compound, system, method, result
N2O adsorbed on Ru(0001) precovered with 1.3 dmpd per nm², "1.59 nm² cell, dmpd: 2,4-dimethylpentadienyl", rev-vdW-DF2, total net Bader charge summed over the adsorbate atoms -1.25 e; ΔWF on adsorption 0.24 eV; highest unscaled harmonic adsorbate frequency ω_max 848 cm-1
Mo((CH3)3CN)2 adsorbed on Mo(111), -, rev-vdW-DF2, total net Bader charge summed over the adsorbate atoms -1.34 e; change in work function due to adsorption of one adsorbate per 1.55 nm² -0.82 eV; highest unscaled harmonic adsorbate frequency ω_max 3024 cm-1